First-principles data

Q: What does r2SCAN+rVV10 give for amorphous Ga29Sn28In22Zn21 oxide (remark: a learned potential made the glass)?
A: The mean Born effective charge (BEC) on gallium atoms is 2.99 e, the mean Born effective charge (BEC) on indium atoms is 3.26 e, the mean Born effective charge (BEC) on oxygen atoms is -2.06 e, the mean Born effective charge (BEC) on tin atoms is 3.99 e and the mean Born effective charge (BEC) on zinc atoms is 2.16 e.

Task: estimate the r2SCAN+rVV10 result for glassy Ga0.32In0.24Sn0.24Zn0.2O1.52 (remark: a learned potential made the glass).
Answer: mean Born effective charge (BEC) on gallium atoms 2.98 e, mean Born effective charge (BEC) on indium atoms 3.29 e, mean Born effective charge (BEC) on oxygen atoms -2.07 e, mean Born effective charge (BEC) on tin atoms 3.99 e and mean Born effective charge (BEC) on zinc atoms 2.15 e

Q: What does r2SCAN+rVV10 give for glassy Hf0.65Sc0.35O1.82 (remark: a learned potential made the glass)?
A: The mean Born effective charge (BEC) on hafnium atoms is 4.97 e, the mean Born effective charge (BEC) on oxygen atoms is -2.49 e and the mean Born effective charge (BEC) on scandium atoms is 3.77 e.

Q: What does r2SCAN+rVV10 give for glassy Hf0.54Ti0.24Zr0.22Ox (remark: a learned potential made the glass)?
A: The mean Born effective charge (BEC) on hafnium atoms is 5.15 e, the mean Born effective charge (BEC) on oxygen atoms is -2.55 e, the mean Born effective charge (BEC) on titanium atoms is 4.84 e and the mean Born effective charge (BEC) on zirconium atoms is 5.21 e.

Q: What does r2SCAN+rVV10 give for glassy boron silicon oxynitride (B0.53Si0.47O0.694N0.694) (remark: a learned potential made the glass)?
A: The mean Born effective charge (BEC) on boron atoms is 2.10 e, the mean Born effective charge (BEC) on nitrogen atoms is -2.05 e, the mean Born effective charge (BEC) on oxygen atoms is -1.77 e and the mean Born effective charge (BEC) on silicon atoms is 3.28 e.

Task: estimate the r2SCAN+rVV10 result for glassy Sn0.69Zn0.25Ga0.06O1.72 (remark: a learned potential made the glass).
Answer: mean Born effective charge (BEC) on gallium atoms 3.20 e, mean Born effective charge (BEC) on oxygen atoms -2.08 e, mean Born effective charge (BEC) on tin atoms 4.08 e and mean Born effective charge (BEC) on zinc atoms 2.24 e

Q: What does r2SCAN+rVV10 give for amorphous Zr72Si21Al7 oxide (remark: a learned potential made the glass)?
A: The mean Born effective charge (BEC) on aluminum atoms is 3.06 e, the mean Born effective charge (BEC) on oxygen atoms is -2.34 e, the mean Born effective charge (BEC) on silicon atoms is 3.55 e and the mean Born effective charge (BEC) on zirconium atoms is 5.05 e.

Q: What does r2SCAN+rVV10 give for amorphous Zr80La20 oxide (remark: a learned potential made the glass)?
A: The mean Born effective charge (BEC) on lanthanum atoms is 4.32 e, the mean Born effective charge (BEC) on oxygen atoms is -2.60 e and the mean Born effective charge (BEC) on zirconium atoms is 5.10 e.

Task: estimate the r2SCAN+rVV10 result for glassy Se0.86Te0.09As0.05 (remark: a learned potential made the glass).
Answer: mean Born effective charge (BEC) on arsenic atoms 1.64 e, mean Born effective charge (BEC) on selenium atoms -0.19 e and mean Born effective charge (BEC) on tellurium atoms 0.90 e

Q: What does r2SCAN+rVV10 give for glassy Ge0.4S0.37Si0.23 (remark: a learned potential made the glass)?
A: The mean Born effective charge (BEC) on germanium atoms is 0.61 e, the mean Born effective charge (BEC) on sulfur atoms is -1.79 e and the mean Born effective charge (BEC) on silicon atoms is 1.82 e.

Task: estimate the r2SCAN+rVV10 result for glassy Sn0.61Ge0.25In0.14O1.93 (remark: a learned potential made the glass).
Answer: mean Born effective charge (BEC) on germanium atoms 3.73 e, mean Born effective charge (BEC) on indium atoms 3.45 e, mean Born effective charge (BEC) on oxygen atoms -2.04 e and mean Born effective charge (BEC) on tin atoms 4.13 e

Task: estimate the r2SCAN+rVV10 result for amorphous In32Sn28Zn20Zr20 oxide (remark: a learned potential made the glass).
Answer: mean Born effective charge (BEC) on indium atoms 3.35 e, mean Born effective charge (BEC) on oxygen atoms -2.22 e, mean Born effective charge (BEC) on tin atoms 4.04 e, mean Born effective charge (BEC) on zinc atoms 2.23 e and mean Born effective charge (BEC) on zirconium atoms 4.91 e

Task: estimate the r2SCAN+rVV10 result for glassy silicon boron oxynitride (Si0.64B0.36O0.496N0.882) (remark: a learned potential made the glass).
Answer: mean Born effective charge (BEC) on boron atoms 2.06 e, mean Born effective charge (BEC) on nitrogen atoms -2.17 e, mean Born effective charge (BEC) on oxygen atoms -1.82 e and mean Born effective charge (BEC) on silicon atoms 3.26 e

Q: What does r2SCAN+rVV10 give for a-Al–Mg–Ca–O–N (29.7 at.% Al, 11.2 at.% Mg, 7.8 at.% Ca, 27.2 at.% O and 24.1 at.% N) (remark: a learned potential made the glass)?
A: The mean Born effective charge (BEC) on aluminum atoms is 2.48 e, the mean Born effective charge (BEC) on calcium atoms is 2.37 e, the mean Born effective charge (BEC) on magnesium atoms is 1.95 e, the mean Born effective charge (BEC) on nitrogen atoms is -2.36 e and the mean Born effective charge (BEC) on oxygen atoms is -2.07 e.

Q: What does r2SCAN+rVV10 give for glassy Hf0.77La0.18Si0.05Ox (remark: a learned potential made the glass)?
A: The mean Born effective charge (BEC) on hafnium atoms is 4.92 e, the mean Born effective charge (BEC) on lanthanum atoms is 4.31 e, the mean Born effective charge (BEC) on oxygen atoms is -2.47 e and the mean Born effective charge (BEC) on silicon atoms is 3.48 e.

Q: What does r2SCAN+rVV10 give for glassy In0.47Zn0.27Zr0.16Ga0.1O1.45 (remark: a learned potential made the glass)?
A: The mean Born effective charge (BEC) on gallium atoms is 2.93 e, the mean Born effective charge (BEC) on indium atoms is 3.29 e, the mean Born effective charge (BEC) on oxygen atoms is -2.22 e, the mean Born effective charge (BEC) on zinc atoms is 2.18 e and the mean Born effective charge (BEC) on zirconium atoms is 4.96 e.

Q: What does r2SCAN+rVV10 give for glassy Al0.71Mg0.29O1.35 (remark: a learned potential made the glass)?
A: The mean Born effective charge (BEC) on aluminum atoms is 2.68 e, the mean Born effective charge (BEC) on magnesium atoms is 2.02 e and the mean Born effective charge (BEC) on oxygen atoms is -1.83 e.

Q: What does r2SCAN+rVV10 give for glassy Ta0.54Ge0.26Ti0.2O2.27 (remark: a learned potential made the glass)?
A: The mean Born effective charge (BEC) on germanium atoms is 3.95 e, the mean Born effective charge (BEC) on oxygen atoms is -2.33 e, the mean Born effective charge (BEC) on tantalum atoms is 6.08 e and the mean Born effective charge (BEC) on titanium atoms is 4.83 e.

Q: What does r2SCAN+rVV10 give for amorphous Al57Zn19Na14Si10 oxide (remark: a learned potential made the glass)?
A: The mean Born effective charge (BEC) on aluminum atoms is 2.64 e, the mean Born effective charge (BEC) on sodium atoms is 1.10 e, the mean Born effective charge (BEC) on oxygen atoms is -1.79 e, the mean Born effective charge (BEC) on silicon atoms is 3.10 e and the mean Born effective charge (BEC) on zinc atoms is 2.03 e.

Q: What does r2SCAN+rVV10 give for amorphous Si57Al26Zr11B6 oxynitride with 45% N (remark: a learned potential made the glass)?
A: The mean Born effective charge (BEC) on aluminum atoms is 2.79 e, the mean Born effective charge (BEC) on boron atoms is 2.12 e, the mean Born effective charge (BEC) on nitrogen atoms is -2.31 e, the mean Born effective charge (BEC) on oxygen atoms is -1.98 e, the mean Born effective charge (BEC) on silicon atoms is 3.28 e and the mean Born effective charge (BEC) on zirconium atoms is 4.44 e.

Q: What does r2SCAN+rVV10 give for a-Si–B–Y–O (13.4 at.% Si, 13.1 at.% B, 10.8 at.% Y and 62.7 at.% O) (remark: a learned potential made the glass)?
A: The mean Born effective charge (BEC) on boron atoms is 2.25 e, the mean Born effective charge (BEC) on oxygen atoms is -1.79 e, the mean Born effective charge (BEC) on silicon atoms is 3.26 e and the mean Born effective charge (BEC) on yttrium atoms is 3.64 e.

Q: What does r2SCAN+rVV10 give for amorphous Ga55In23Zn22 oxide (remark: a learned potential made the glass)?
A: The mean Born effective charge (BEC) on gallium atoms is 2.93 e, the mean Born effective charge (BEC) on indium atoms is 3.20 e, the mean Born effective charge (BEC) on oxygen atoms is -2.03 e and the mean Born effective charge (BEC) on zinc atoms is 2.14 e.

Q: What does r2SCAN+rVV10 give for glassy Hf0.33La0.26Al0.24Y0.17O1.66 (remark: a learned potential made the glass)?
A: The mean Born effective charge (BEC) on aluminum atoms is 2.79 e, the mean Born effective charge (BEC) on hafnium atoms is 4.71 e, the mean Born effective charge (BEC) on lanthanum atoms is 4.13 e, the mean Born effective charge (BEC) on oxygen atoms is -2.36 e and the mean Born effective charge (BEC) on yttrium atoms is 3.81 e.

Q: What does r2SCAN+rVV10 give for glassy Se0.31Te0.28Ge0.22As0.19 (remark: a learned potential made the glass)?
A: The mean Born effective charge (BEC) on arsenic atoms is 0.80 e, the mean Born effective charge (BEC) on germanium atoms is 2.25 e, the mean Born effective charge (BEC) on selenium atoms is -1.55 e and the mean Born effective charge (BEC) on tellurium atoms is -0.63 e.

Q: What does r2SCAN+rVV10 give for amorphous Ge19Te44S37 (remark: a learned potential made the glass; the alloy has partly unmixed)?
A: The mean Born effective charge (BEC) on germanium atoms is 2.78 e, the mean Born effective charge (BEC) on sulfur atoms is -1.58 e and the mean Born effective charge (BEC) on tellurium atoms is 0.12 e.

Task: estimate the r2SCAN+rVV10 result for glassy Ba0.34Zr0.08Te0.58O1.66 (remark: a learned potential made the glass).
Answer: mean Born effective charge (BEC) on barium atoms 2.81 e, mean Born effective charge (BEC) on oxygen atoms -2.01 e, mean Born effective charge (BEC) on tellurium atoms 3.39 e and mean Born effective charge (BEC) on zirconium atoms 4.89 e

Task: estimate the r2SCAN+rVV10 result for glassy Hf0.4Y0.28Ta0.27La0.05O1.97 (remark: a learned potential made the glass).
Answer: mean Born effective charge (BEC) on hafnium atoms 4.99 e, mean Born effective charge (BEC) on lanthanum atoms 4.35 e, mean Born effective charge (BEC) on oxygen atoms -2.46 e, mean Born effective charge (BEC) on tantalum atoms 5.67 e and mean Born effective charge (BEC) on yttrium atoms 3.96 e

Q: What does r2SCAN+rVV10 give for glassy Ti0.4La0.34Al0.26O1.7 (remark: a learned potential made the glass)?
A: The mean Born effective charge (BEC) on aluminum atoms is 2.96 e, the mean Born effective charge (BEC) on lanthanum atoms is 4.25 e, the mean Born effective charge (BEC) on oxygen atoms is -2.35 e and the mean Born effective charge (BEC) on titanium atoms is 4.44 e.

Q: What does r2SCAN+rVV10 give for glassy Bi0.53Pb0.28Al0.19O1.36 (remark: a learned potential made the glass)?
A: The mean Born effective charge (BEC) on aluminum atoms is 2.79 e, the mean Born effective charge (BEC) on bismuth atoms is 3.76 e, the mean Born effective charge (BEC) on oxygen atoms is -2.44 e and the mean Born effective charge (BEC) on lead atoms is 2.82 e.

Task: estimate the r2SCAN+rVV10 result for glassy Ti0.75Bi0.25O1.88 (remark: a learned potential made the glass).
Answer: mean Born effective charge (BEC) on bismuth atoms 4.66 e, mean Born effective charge (BEC) on oxygen atoms -2.74 e and mean Born effective charge (BEC) on titanium atoms 5.30 e

Task: estimate the r2SCAN+rVV10 result for amorphous In52Sn28Zn20 oxide (remark: a learned potential made the glass).
Answer: mean Born effective charge (BEC) on indium atoms 3.28 e, mean Born effective charge (BEC) on oxygen atoms -2.11 e, mean Born effective charge (BEC) on tin atoms 3.99 e and mean Born effective charge (BEC) on zinc atoms 2.16 e

Q: What does r2SCAN+rVV10 give for glassy Zr0.83Hf0.1Al0.07Ox (remark: a learned potential made the glass)?
A: The mean Born effective charge (BEC) on aluminum atoms is 3.05 e, the mean Born effective charge (BEC) on hafnium atoms is 5.06 e, the mean Born effective charge (BEC) on oxygen atoms is -2.53 e and the mean Born effective charge (BEC) on zirconium atoms is 5.14 e.